H adatom on a freestanding 2H-MoS$_2$ monolayer was studied in HSE, where its lowest-energy charge state for a mid-gap Fermi level equals 1 e, its stable charge state, max. equals 1 e and its lower end of the range of stable charges equals -1 e.

Within HSE, substitutional Nb at the W site in a freestanding 2H-WS$_2$ monolayer under a compressive biaxial strain of 2% is found to have a lowest-energy charge state for a mid-gap Fermi level of -1 e, a stable charge state, max. of 0.00 e and a lower end of the range of stable charges of -1 e.

Within dielectric-dependent range-separated hybrid r2SCAN, Ni-for-Se substitution in a freestanding 2H-phase MoSe$_2$ monolayer (remark: a charge is only barely stable) is found to have a lowest-energy charge state for a mid-gap Fermi level of 0.00 e, a stable charge state, max. of 1 e and a lower end of the range of stable charges of -2 e.

W-site Re paired with a neighbouring Se vacancy in free-standing ML 2H-WSe$_2$ was studied in rev-vdW-DF2, where its lowest-energy charge state for a mid-gap Fermi level equals 0.00 e.